Simulation summary

Compound	Symmetry	Case	Functional	Remark	Result
Ca<sub>2</sub>SrUO<sub>6</sub>	R-3, No. 148	-	PBEsol+U+D4	-	isotropic shear modulus μ (Hill approximation) 47.99 GPa; aggregate Young's modulus Y (VRH) 124.8 GPa; elastic tensor component C<sub>11</sub> 186.4 GPa; elastic tensor component C<sub>12</sub> 86.28 GPa; elastic tensor component C<sub>13</sub> 63.12 GPa
InGa<sub>3</sub>SbAs<sub>3</sub>	P1, No. 1	cell parameters taken from InAl<sub>3</sub>SbAs<sub>3</sub>	r²SCAN	-	isotropic shear modulus μ (Hill approximation) 37.71 GPa; aggregate Young's modulus Y (VRH) 93.82 GPa; ν<sub>H</sub> 0.244; speed of sound (longitudinal, polycrystalline) 4.537 km/s; shear sound speed (polycrystalline) 2.641 km/s
LiMgPdSn	P-42m	-	PET-OMat-S (machine-learned potential)	-	isotropic shear modulus μ (Hill approximation) 29.93 GPa; aggregate Young's modulus Y (VRH) 78.18 GPa; largest normal-mode wavenumber at the simulation cell's Brillouin-zone center 376.7 cm⁻¹; E − E(F-43m ordering) 46.11 meV atom⁻¹; ν<sub>H</sub> 0.306
TaNbRu<sub>4</sub>	P-3m1, No. 164	-	PET-OMat-S (machine-learned potential)	-	isotropic shear modulus μ (Hill approximation) 77.75 GPa; aggregate Young's modulus Y (VRH) 211.9 GPa; elastic tensor component C<sub>11</sub> 393.1 GPa; elastic tensor component C<sub>12</sub> 191.0 GPa; elastic tensor component C<sub>13</sub> 190.4 GPa; elastic tensor component C<sub>33</sub> 383.6 GPa
TiCo<sub>4</sub>Al<sub>3</sub>	I4/mmm, No. 139	-	PET-OMat-S (machine-learned potential)	-	isotropic shear modulus μ (Hill approximation) 76.76 GPa; aggregate Young's modulus Y (VRH) 201.3 GPa; elastic tensor component C<sub>11</sub> 316.4 GPa; elastic tensor component C<sub>12</sub> 64.00 GPa; elastic tensor component C<sub>13</sub> 149.4 GPa; elastic tensor component C<sub>33</sub> 238.5 GPa
Pb<sub>2</sub>Lu<sub>2</sub>ZnW<sub>2</sub>O<sub>12</sub>	R-3, No. 148	-	MACE-MPA-0+D3(BJ) (machine-learned potential)	-	isotropic shear modulus μ (Hill approximation) 49.32 GPa; aggregate Young's modulus Y (VRH) 130.6 GPa; elastic tensor component C<sub>11</sub> 245.4 GPa; elastic tensor component C<sub>12</sub> 151.7 GPa; elastic tensor component C<sub>13</sub> 89.09 GPa; elastic tensor component C<sub>33</sub> 110.3 GPa
C<sub>14</sub>H<sub>26</sub>PdO<sub>6</sub>	P-1, No. 2	-	rVV10	-	isotropic shear modulus μ (Hill approximation) 4.01 GPa; aggregate Young's modulus Y (VRH) 10.84 GPa; ν<sub>H</sub> 0.351
Ni<sub>5</sub>AuIn<sub>9</sub>	P31m, No. 157	-	PET-OMat-S (machine-learned potential)	-	isotropic shear modulus μ (Hill approximation) 38.84 GPa; aggregate Young's modulus Y (VRH) 101.4 GPa; elastic tensor component C<sub>11</sub> 127.5 GPa; elastic tensor component C<sub>12</sub> 64.49 GPa; elastic tensor component C<sub>13</sub> 57.59 GPa; elastic tensor component C<sub>33</sub> 173.8 GPa
Sn2WMoS8	P3m1	-	MACE-MPA-0+D3(BJ) (machine-learned potential)	-	isotropic shear modulus μ (Hill approximation) 32.11 GPa; aggregate Young's modulus Y (VRH) 81.12 GPa; elastic tensor component C<sub>11</sub> 171.5 GPa; elastic tensor component C<sub>12</sub> 57.02 GPa; elastic tensor component C<sub>13</sub> 5.44 GPa; elastic tensor component C<sub>33</sub> 85.08 GPa
TiIr<sub>2</sub>Ga	I4/mmm, No. 139	-	PET-OMat-S (machine-learned potential)	-	isotropic shear modulus μ (Hill approximation) 87.40 GPa; aggregate Young's modulus Y (VRH) 232.2 GPa; elastic tensor component C<sub>11</sub> 307.8 GPa; elastic tensor component C<sub>12</sub> 185.9 GPa; elastic tensor component C<sub>13</sub> 188.7 GPa; elastic tensor component C<sub>33</sub> 290.3 GPa
LiRuO<sub>3</sub>	R-3c, No. 167	-	SevenNet-l3i5 (machine-learned potential)	-	isotropic shear modulus μ (Hill approximation) 57.27 GPa; aggregate Young's modulus Y (VRH) 154.6 GPa; elastic tensor component C<sub>11</sub> 285.3 GPa; elastic tensor component C<sub>12</sub> 151.3 GPa; elastic tensor component C<sub>13</sub> 127.5 GPa; elastic tensor component C<sub>33</sub> 198.3 GPa
Ta<sub>3</sub>Ni<sub>2</sub>	I4/mmm, No. 139	-	EAM (force field)	-	isotropic shear modulus μ (Hill approximation) 32.07 GPa; aggregate Young's modulus Y (VRH) 89.30 GPa; elastic tensor component C<sub>11</sub> 140.2 GPa; elastic tensor component C<sub>12</sub> 132.5 GPa; elastic tensor component C<sub>13</sub> 127.5 GPa; elastic tensor component C<sub>33</sub> 208.1 GPa
Au<sub>3</sub>NO<sub>3</sub>Se	R3c, No. 161	-	r²SCAN	-	isotropic shear modulus μ (Hill approximation) 14.91 GPa; aggregate Young's modulus Y (VRH) 41.27 GPa; elastic tensor component C<sub>11</sub> 87.56 GPa; elastic tensor component C<sub>12</sub> 47.72 GPa; elastic tensor component C<sub>13</sub> 45.24 GPa
In<sub>2</sub>Al<sub>3</sub>As<sub>3</sub>Sb<sub>2</sub>	Imm2, No. 44	-	PET-OMat-S (machine-learned potential)	-	isotropic shear modulus μ (Hill approximation) 27.12 GPa; aggregate Young's modulus Y (VRH) 69.33 GPa; ν<sub>H</sub> 0.278; Vickers hardness predicted by an empirical model 4.096 GPa; speed of sound (longitudinal, polycrystalline) 4.400 km/s; shear sound speed (polycrystalline) 2.440 km/s
CrMoIr<sub>2</sub>	P2/m, No. 10	-	PET-OMat-S (machine-learned potential)	-	isotropic shear modulus μ (Hill approximation) 142.7 GPa; aggregate Young's modulus Y (VRH) 366.8 GPa; ν<sub>H</sub> 0.285; speed of sound (longitudinal, polycrystalline) 5.498 km/s; shear sound speed (polycrystalline) 3.016 km/s; θ<sub>D</sub>^el 414.5 K
VCu	Pm-3m, No. 221	-	HSE06	doubtful: the cell is unstable against strain in DFT	isotropic shear modulus μ (Hill approximation) 46.63 GPa; aggregate Young's modulus Y (VRH) 128.5 GPa; elastic tensor component C<sub>11</sub> 194.9 GPa; elastic tensor component C<sub>12</sub> 164.7 GPa; elastic tensor component C<sub>44</sub> 94.64 GPa; ν<sub>H</sub> 0.378
Ba<sub>2</sub>HgMoO<sub>6</sub>	Fm-3m, No. 225	-	LDA	-	isotropic shear modulus μ (Hill approximation) 36.95 GPa; aggregate Young's modulus Y (VRH) 102.0 GPa; elastic tensor component C<sub>11</sub> 199.7 GPa; elastic tensor component C<sub>12</sub> 112.5 GPa; elastic tensor component C<sub>44</sub> 33.10 GPa
BaCo3O4	Cmmm	-	PET-OMat-S (machine-learned potential)	-	isotropic shear modulus μ (Hill approximation) 37.91 GPa; aggregate Young's modulus Y (VRH) 94.31 GPa; ν<sub>H</sub> 0.244; speed of sound (longitudinal, polycrystalline) 4.727 km/s; shear sound speed (polycrystalline) 2.751 km/s; θ<sub>D</sub>^el 363.1 K
C14H8Te2	P21/c	-	r²SCAN+D3(BJ)	-	isotropic shear modulus μ (Hill approximation) 4.25 GPa; aggregate Young's modulus Y (VRH) 10.98 GPa; ν<sub>H</sub> 0.293
Ca<sub>2</sub>NiPdO<sub>6</sub>	R3, No. 146	-	PET-OMat-S (machine-learned potential)	-	isotropic shear modulus μ (Hill approximation) 49.99 GPa; aggregate Young's modulus Y (VRH) 129.0 GPa; elastic tensor component C<sub>11</sub> 165.6 GPa; elastic tensor component C<sub>12</sub> 85.77 GPa; elastic tensor component C<sub>13</sub> 62.74 GPa; elastic tensor component C<sub>33</sub> 170.1 GPa
BaZnGe2O6	R-3	on the lattice of SrZnGe2O6	MACE-MPA-0 (machine-learned potential)	-	isotropic shear modulus μ (Hill approximation) 45.01 GPa; aggregate Young's modulus Y (VRH) 122.3 GPa; elastic tensor component C<sub>11</sub> 257.5 GPa; elastic tensor component C<sub>12</sub> 112.6 GPa; elastic tensor component C<sub>13</sub> 82.73 GPa; elastic tensor component C<sub>33</sub> 229.3 GPa
W<sub>4</sub>Ge<sub>3</sub>Si<sub>5</sub>	Cm, No. 8	-	PET-MAD-S 1.6 (machine-learned potential)	-	isotropic shear modulus μ (Hill approximation) 157.2 GPa; aggregate Young's modulus Y (VRH) 369.3 GPa; ν<sub>H</sub> 0.175; speed of sound (longitudinal, polycrystalline) 6.071 km/s; shear sound speed (polycrystalline) 3.811 km/s; θ<sub>D</sub>^el 518.5 K
Y3GaSe2	C2/m	-	PET-OMat-S (machine-learned potential)	-	isotropic shear modulus μ (Hill approximation) 31.23 GPa; aggregate Young's modulus Y (VRH) 80.08 GPa; largest normal-mode wavenumber at the simulation cell's Brillouin-zone center 191.7 cm⁻¹; E − E(Immm ordering) 20.66 meV atom⁻¹; ν<sub>H</sub> 0.282; speed of sound (longitudinal, polycrystalline) 4.317 km/s
Rh4AuCd3	P4/mmm	-	PET-OMat-S (machine-learned potential)	-	isotropic shear modulus μ (Hill approximation) 37.89 GPa; aggregate Young's modulus Y (VRH) 104.5 GPa; elastic tensor component C<sub>11</sub> 245.2 GPa; elastic tensor component C<sub>12</sub> 48.89 GPa; elastic tensor component C<sub>13</sub> 139.0 GPa; elastic tensor component C<sub>33</sub> 155.8 GPa